Relaxed structures from a DFT study of Ti on C's site at the 90° Shockley partial in C (Fd-3m)

They can include metastable forms and reference structures, such as a clean host or a free molecule. Learned potentials proposed many of the starting structures, and made any amorphous part.

The defect in the dipole's cell (C575Ti, charge -2, net moment 2 μB), relaxed in r2SCAN:
576
Lattice="12.3639 -12.4029 0.0097 13.8274 12.4029 -0.0127 0 0 10.0687" pbc="T T T"
C 12.945 -10.57 0.012
C 14.35 -10.037 0.016
C 9.921 -8.526 0.01
C 14.284 -8.493 0.012
C 11.369 -7.993 0.011
C 15.706 -7.961 0.009
C 11.344 -6.438 0.009
C 15.689 -6.436 0.007
C 12.799 -5.925 0.009
C 12.816 -4.38 0.008
C 17.141 -4.413 0.006
C 14.278 -3.875 0.006
C 18.587 -3.928 0.017
C 5.4 -3.845 0.003
C 9.895 -3.84 0.005
C 18.617 -2.403 0.025
C 22.823 -2.416 -0.001
C 9.957 -2.288 0.008
C 14.343 -2.333 0.003
C 2.364 -1.815 0.015
C 11.471 -1.789 0.007
C 2.203 -0.248 0.032
C 11.627 -0.244 0.017
C 0.718 0.262 0.014
C 4.986 0.317 0.046
C 13.108 0.261 0.003
C 13.249 1.807 0.005
C 4.842 1.893 0.007
C 9.002 1.929 0.018
C 19.161 2.199 0.037
C 14.732 2.313 0
C 10.433 2.378 0.006
C 19.253 3.81 0.027
C 10.488 3.903 0.005
C 14.813 3.86 0.002
C 11.934 4.397 0.003
C 16.296 4.365 0.003
C 20.759 4.394 0.012
C 7.639 5.948 -0.002
C 11.956 5.928 0.003
C 16.317 5.922 0.001
C 9.08 6.439 0.011
C 13.402 6.441 0
C 17.787 6.444 0.003
C 9.074 7.948 0.024
C 13.384 7.981 -0.002
C 17.768 8.01 -0.002
C 10.5 8.467 -0.002
C 14.823 8.505 -0.002
C 14.76 10.051 -0.003
C 20.062 -1.937 0.11
C 8.778 0.446 0.174
C 20.372 -0.447 0.397
C 7.279 0.457 0.842
C 21.883 -0.421 1.064
C 6.952 1.944 1.139
C 7.66 -3.813 1.234
C 7.674 -2.235 1.204
C 9.26 -1.74 1.25
C 18.028 -0.379 1.234
C 15.278 0.238 1.241
C 24.75 0.239 1.244
C 8.332 2.475 1.248
C 5.486 4.459 1.231
C 10.783 -10.593 1.267
C 12.197 -10.056 1.273
C 12.116 -8.506 1.271
C 16.431 -8.469 1.262
C 9.153 -7.996 1.271
C 13.549 -7.982 1.27
C 9.151 -6.43 1.266
C 13.526 -6.441 1.268
C 17.843 -6.439 1.255
C 19.285 -5.955 1.265
C 6.173 -5.928 1.271
C 10.61 -5.911 1.268
C 14.968 -5.928 1.266
C 19.288 -4.455 1.276
C 10.622 -4.359 1.267
C 14.984 -4.397 1.265
C 6.167 -4.344 1.26
C 20.719 -3.963 1.312
C 12.101 -3.856 1.268
C 16.431 -3.902 1.264
C 20.711 -2.464 1.348
C 16.481 -2.375 1.261
C 3.132 -2.321 1.275
C 12.166 -2.312 1.268
C 17.917 -1.906 1.267
C 22.108 -1.925 1.259
C 4.592 -1.761 1.283
C 13.652 -1.809 1.263
C 13.788 -0.264 1.256
C 4.441 -0.199 1.343
C 9.519 -0.19 1.311
C 2.9 0.292 1.304
C 10.973 0.284 1.283
C 19.535 1.562 1.341
C 11.103 1.833 1.269
C 15.43 1.784 1.256
C 2.725 1.855 1.269
Ti 21.379 2.032 1.263
C 12.564 2.331 1.265
C 16.941 2.274 1.258
C 4.11 2.404 1.26
C 17.019 3.835 1.261
C 12.637 3.873 1.263
C 8.35 3.961 1.258
C 21.5 4.011 1.264
C 18.518 4.339 1.275
C 9.788 4.427 1.262
C 14.101 4.381 1.261
C 9.801 5.938 1.267
C 14.126 5.926 1.26
C 18.529 5.925 1.264
C 11.237 6.443 1.262
C 15.586 6.442 1.259
C 11.224 7.969 1.26
C 15.567 7.994 1.258
C 12.651 8.492 1.257
C 17.022 8.528 1.258
C 12.595 10.028 1.251
C 14.007 10.565 1.254
C 13.862 12.135 1.253
C 19.429 0.102 1.452
C 7.376 -0.159 2.317
C 6.212 2.471 2.435
C 12.947 -10.569 2.534
C 14.352 -10.035 2.535
C 9.921 -8.524 2.53
C 14.284 -8.494 2.529
C 11.369 -7.992 2.529
C 15.706 -7.968 2.525
C 6.905 -6.437 2.547
C 11.344 -6.438 2.527
C 15.688 -6.443 2.524
C 8.393 -5.915 2.524
C 12.8 -5.925 2.527
C 17.123 -5.94 2.518
C 12.816 -4.381 2.526
C 17.131 -4.431 2.523
C 8.395 -4.337 2.513
C 18.57 -3.965 2.528
C 14.278 -3.875 2.524
C 5.431 -3.815 2.525
C 9.889 -3.833 2.526
C 18.58 -2.483 2.537
C 22.823 -2.397 2.525
C 9.941 -2.278 2.531
C 14.341 -2.335 2.522
C 5.391 -2.22 2.516
C 2.356 -1.817 2.529
C 11.465 -1.785 2.532
C 15.8 -1.842 2.519
C 7.021 -1.699 2.451
C 15.92 -0.292 2.509
C 24.061 -0.303 2.49
C 2.197 -0.247 2.538
C 11.62 -0.243 2.547
C 17.365 0.171 2.484
C 22.562 0.218 2.512
C 0.722 0.263 2.522
C 13.111 0.261 2.531
C 13.252 1.808 2.524
C 4.817 1.942 2.526
C 8.971 1.879 2.517
C 14.734 2.312 2.521
C 23.873 2.318 2.548
C 10.419 2.355 2.524
C 19.246 3.809 2.542
C 10.48 3.893 2.521
C 14.814 3.86 2.52
C 6.207 3.967 2.472
C 11.931 4.391 2.521
C 16.298 4.365 2.52
C 20.758 4.392 2.523
C 7.636 4.455 2.509
C 11.953 5.925 2.519
C 16.32 5.926 2.518
C 7.64 5.955 2.52
C 9.082 6.44 2.53
C 13.4 6.439 2.518
C 17.794 6.45 2.52
C 9.077 7.946 2.543
C 13.383 7.98 2.516
C 17.778 8.027 2.516
C 10.499 8.474 2.522
C 14.821 8.504 2.515
C 14.757 10.049 2.513
C 11.857 10.544 2.508
C 19.962 -1.946 2.645
C 8.826 0.317 2.553
C 17.592 1.739 2.569
C 19.137 2.207 2.586
C 5.036 0.446 2.698
C 22.551 1.69 2.716
C 19.62 -0.467 2.938
C 6.527 0.453 3.376
C 18.124 -0.457 3.618
C 21.951 -0.331 3.75
C 6.856 1.933 3.67
C 10.81 -10.581 3.801
C 12.213 -10.052 3.806
C 12.12 -8.504 3.791
C 16.429 -8.464 3.788
C 9.166 -8.009 3.786
C 13.552 -7.981 3.789
C 9.138 -6.442 3.782
C 13.527 -6.44 3.786
C 17.845 -6.439 3.775
C 6.172 -5.922 3.793
C 10.607 -5.922 3.784
C 14.969 -5.928 3.784
C 19.286 -5.949 3.787
C 10.618 -4.365 3.783
C 14.985 -4.398 3.783
C 19.289 -4.447 3.796
C 6.165 -4.344 3.786
C 20.723 -3.956 3.818
C 12.1 -3.86 3.784
C 16.43 -3.906 3.782
C 7.656 -3.813 3.771
C 20.71 -2.452 3.85
C 16.478 -2.383 3.781
C 3.123 -2.33 3.781
C 12.168 -2.316 3.785
C 7.667 -2.23 3.753
C 17.91 -1.938 3.77
C 22.088 -1.896 3.781
C 4.56 -1.761 3.779
C 13.654 -1.809 3.782
C 9.221 -1.741 3.81
C 13.791 -0.263 3.786
C 4.293 -0.192 3.841
C 15.269 0.239 3.774
C 24.76 0.247 3.76
C 2.85 0.286 3.807
C 10.923 0.291 3.818
C 20.126 1.71 3.843
C 11.094 1.833 3.788
C 15.418 1.789 3.79
C 2.721 1.859 3.788
C 12.562 2.33 3.782
C 16.915 2.283 3.794
C 21.619 2.287 3.806
C 4.11 2.419 3.787
C 8.296 2.395 3.758
C 17.013 3.84 3.784
C 8.333 3.924 3.767
C 12.636 3.873 3.78
C 21.533 3.853 3.777
C 18.518 4.345 3.789
C 9.778 4.409 3.778
C 14.101 4.38 3.779
C 5.489 4.456 3.752
C 9.795 5.929 3.783
C 14.125 5.925 3.777
C 18.528 5.928 3.783
C 11.236 6.436 3.777
C 15.585 6.44 3.777
C 11.224 7.962 3.775
C 15.565 7.992 3.774
C 12.65 8.492 3.774
C 17.017 8.523 3.773
C 12.595 10.033 3.769
C 14.01 10.566 3.771
C 13.872 12.136 3.765
C 9.37 -0.195 3.858
C 20.49 0.175 3.972
C 6.433 -0.177 4.831
C 9.918 -8.523 5.049
C 14.288 -8.491 5.048
C 11.37 -7.992 5.048
C 15.708 -7.959 5.044
C 6.917 -6.461 5.047
C 11.341 -6.44 5.045
C 15.691 -6.434 5.042
C 8.393 -5.928 5.039
C 12.799 -5.925 5.044
C 17.131 -5.928 5.036
C 8.398 -4.35 5.029
C 12.816 -4.38 5.043
C 17.144 -4.41 5.041
C 14.28 -3.873 5.042
C 5.4 -3.843 5.04
C 9.893 -3.844 5.04
C 22.824 -2.422 5.033
C 5.343 -2.289 5.03
C 9.956 -2.29 5.043
C 14.346 -2.331 5.04
C 11.47 -1.79 5.042
C 15.816 -1.836 5.033
C 6.798 -1.724 4.963
C 15.981 -0.293 5.004
C 24.093 -0.286 5.014
C 17.535 0.19 4.964
C 22.637 0.188 4.989
C 13.106 0.26 5.04
C 17.68 1.736 5.013
C 13.246 1.807 5.043
C 4.844 1.893 5.041
C 14.729 2.314 5.041
C 23.827 2.33 5.044
C 10.432 2.378 5.041
C 6.215 2.451 4.967
C 19.266 3.811 5.046
C 10.488 3.903 5.039
C 14.812 3.86 5.039
C 6.203 3.956 5.001
C 7.635 4.445 5.023
C 11.933 4.397 5.037
C 16.297 4.366 5.04
C 20.759 4.35 5.037
C 7.64 5.948 5.032
C 11.956 5.928 5.036
C 16.317 5.923 5.038
C 9.081 6.438 5.045
C 13.401 6.442 5.035
C 17.788 6.443 5.039
C 13.384 7.982 5.033
C 17.768 8.01 5.034
C 10.502 8.463 5.031
C 14.823 8.506 5.033
C 14.76 10.052 5.032
C 11.856 10.543 5.023
C 12.952 -10.566 5.057
C 14.356 -10.036 5.057
C 18.591 -3.926 5.053
C 18.624 -2.398 5.061
C 20.069 -1.934 5.148
C 2.364 -1.814 5.05
C 2.205 -0.247 5.068
C 11.625 -0.244 5.052
C 0.722 0.264 5.052
C 4.987 0.318 5.081
C 22.368 1.765 5.064
C 9.001 1.929 5.052
C 19.255 2.226 5.064
C 9.075 7.947 5.057
C 8.778 0.446 5.208
C 20.397 -0.455 5.439
C 7.278 0.458 5.876
C 21.898 -0.449 6.125
C 7.673 -2.235 6.238
C 6.952 1.945 6.173
C 10.764 -10.585 6.304
C 12.193 -10.051 6.307
C 12.117 -8.504 6.305
C 16.433 -8.468 6.296
C 9.152 -8.028 6.305
C 13.552 -7.981 6.304
C 9.128 -6.451 6.301
C 13.527 -6.439 6.302
C 17.844 -6.438 6.289
C 19.286 -5.955 6.299
C 6.179 -5.94 6.305
C 10.602 -5.927 6.303
C 14.972 -5.924 6.3
C 19.289 -4.457 6.31
C 10.615 -4.367 6.302
C 14.989 -4.391 6.3
C 6.169 -4.346 6.295
C 20.72 -3.968 6.346
C 12.098 -3.861 6.302
C 16.44 -3.894 6.298
C 7.66 -3.815 6.269
C 16.497 -2.357 6.296
C 3.133 -2.321 6.309
C 12.164 -2.315 6.303
C 17.948 -1.881 6.303
C 22.114 -1.946 6.293
C 4.592 -1.759 6.317
C 13.653 -1.809 6.298
C 9.259 -1.741 6.284
C 13.79 -0.264 6.291
C 18.088 -0.321 6.266
C 9.518 -0.19 6.346
C 15.284 0.24 6.275
C 24.747 0.245 6.281
C 2.903 0.292 6.338
C 10.971 0.283 6.318
C 11.101 1.833 6.304
C 15.438 1.784 6.29
C 2.732 1.857 6.303
C 21.545 2.22 6.304
C 12.56 2.332 6.3
C 16.97 2.274 6.291
C 4.114 2.404 6.294
C 8.332 2.475 6.283
C 17.029 3.834 6.295
C 21.494 3.818 6.297
C 12.635 3.874 6.297
C 8.35 3.96 6.292
C 18.529 4.336 6.309
C 9.787 4.427 6.296
C 14.1 4.382 6.296
C 5.487 4.46 6.265
C 9.801 5.937 6.301
C 14.125 5.926 6.294
C 18.533 5.921 6.299
C 11.238 6.441 6.296
C 15.586 6.442 6.294
C 11.225 7.966 6.294
C 15.567 7.995 6.292
C 12.65 8.493 6.29
C 17.022 8.528 6.293
C 12.591 10.033 6.285
C 14.005 10.567 6.288
C 13.863 12.138 6.288
C 20.714 -2.472 6.383
C 4.443 -0.198 6.377
C 19.896 1.696 6.37
C 19.544 0.156 6.5
C 7.375 -0.159 7.351
C 8.394 -4.341 7.546
C 5.391 -2.219 7.548
C 7.021 -1.698 7.485
C 15.934 -0.286 7.536
C 24.045 -0.294 7.513
C 17.393 0.185 7.508
C 22.488 0.193 7.467
C 22.337 1.76 7.517
C 14.734 2.312 7.549
C 23.818 2.319 7.54
C 6.213 2.471 7.47
C 6.208 3.967 7.507
C 7.636 4.455 7.543
C 13.383 7.98 7.549
C 17.779 8.026 7.548
C 14.821 8.504 7.549
C 14.756 10.049 7.546
C 11.851 10.545 7.54
C 12.954 -10.567 7.559
C 14.357 -10.034 7.563
C 9.913 -8.529 7.561
C 14.287 -8.493 7.562
C 11.368 -7.996 7.561
C 15.708 -7.967 7.559
C 6.917 -6.463 7.563
C 11.34 -6.442 7.561
C 15.689 -6.441 7.558
C 8.391 -5.925 7.556
C 12.799 -5.926 7.56
C 17.125 -5.938 7.552
C 12.816 -4.381 7.559
C 17.135 -4.428 7.557
C 18.573 -3.963 7.561
C 14.28 -3.874 7.557
C 5.431 -3.813 7.556
C 9.887 -3.837 7.56
C 18.588 -2.479 7.57
C 22.824 -2.41 7.558
C 9.94 -2.28 7.565
C 14.345 -2.332 7.554
C 2.356 -1.817 7.562
C 11.464 -1.786 7.566
C 15.808 -1.835 7.55
C 2.199 -0.247 7.571
C 11.619 -0.243 7.58
C 0.725 0.263 7.553
C 8.825 0.318 7.587
C 13.11 0.261 7.564
C 17.644 1.736 7.571
C 13.251 1.808 7.555
C 4.819 1.943 7.56
C 8.97 1.879 7.551
C 19.249 2.232 7.622
C 10.418 2.355 7.559
C 19.263 3.811 7.59
C 10.479 3.893 7.556
C 14.815 3.86 7.551
C 20.76 4.345 7.566
C 11.93 4.391 7.555
C 16.301 4.365 7.552
C 11.953 5.925 7.554
C 16.321 5.925 7.551
C 7.64 5.954 7.554
C 9.083 6.438 7.564
C 13.4 6.439 7.552
C 17.795 6.448 7.554
C 9.077 7.942 7.578
C 10.5 8.467 7.557
C 19.97 -1.947 7.679
C 5.037 0.446 7.733
C 19.642 -0.46 7.974
C 6.527 0.453 8.411
C 18.129 -0.453 8.647
C 6.856 1.933 8.705
C 10.808 -10.584 8.8
C 12.213 -10.053 8.805
C 12.12 -8.505 8.818
C 16.429 -8.464 8.822
C 9.166 -8.011 8.824
C 13.551 -7.981 8.82
C 9.138 -6.443 8.817
C 13.527 -6.441 8.819
C 17.845 -6.439 8.809
C 6.173 -5.922 8.815
C 10.606 -5.922 8.818
C 14.969 -5.928 8.817
C 19.285 -5.949 8.821
C 10.618 -4.366 8.817
C 14.985 -4.398 8.816
C 19.289 -4.448 8.83
C 6.165 -4.344 8.808
C 12.1 -3.861 8.817
C 16.43 -3.905 8.814
C 7.656 -3.813 8.803
C 16.48 -2.381 8.812
C 3.123 -2.33 8.815
C 12.168 -2.316 8.818
C 7.667 -2.23 8.785
C 17.913 -1.935 8.8
C 22.086 -1.902 8.806
C 4.56 -1.761 8.813
C 13.654 -1.809 8.814
C 9.221 -1.741 8.843
C 13.792 -0.263 8.815
C 21.946 -0.345 8.755
C 15.271 0.239 8.8
C 24.758 0.242 8.781
C 2.85 0.286 8.84
C 11.094 1.833 8.822
C 15.421 1.788 8.806
C 2.721 1.859 8.819
C 12.562 2.33 8.815
C 16.923 2.281 8.802
C 21.625 2.28 8.816
C 4.11 2.419 8.82
C 8.296 2.394 8.793
C 17.016 3.839 8.813
C 21.536 3.849 8.824
C 8.333 3.924 8.802
C 12.636 3.873 8.813
C 18.52 4.344 8.83
C 9.778 4.409 8.813
C 14.102 4.38 8.811
C 5.489 4.455 8.786
C 9.795 5.928 8.818
C 14.126 5.925 8.81
C 18.528 5.928 8.815
C 11.236 6.435 8.812
C 15.585 6.44 8.81
C 11.224 7.961 8.811
C 15.565 7.991 8.807
C 12.651 8.49 8.806
C 17.017 8.523 8.807
C 12.596 10.03 8.8
C 14.01 10.565 8.802
C 13.872 12.134 8.79
C 20.722 -3.959 8.852
C 20.709 -2.457 8.884
C 4.294 -0.192 8.874
C 9.371 -0.195 8.892
C 10.923 0.291 8.852
C 20.128 1.708 8.908
C 20.49 0.173 9.021
C 6.433 -0.178 9.865
C 22.571 1.67 9.876
C 10.052 -10.086 10.046
C 6.798 -1.724 9.997
C 15.971 -0.297 10.033
C 24.108 -0.312 10.035
C 17.507 0.177 9.995
C 22.68 0.168 9.954
C 17.636 1.734 10.021
C 6.214 2.451 10.002
C 6.202 3.956 10.035
C 6.906 -6.436 10.062
C 8.395 -5.918 10.07
C 17.129 -5.93 10.07
C 8.4 -4.347 10.061
C 5.344 -2.291 10.062
C 15.809 -1.841 10.065
C 7.635 4.445 10.058
C 11.864 10.535 10.055
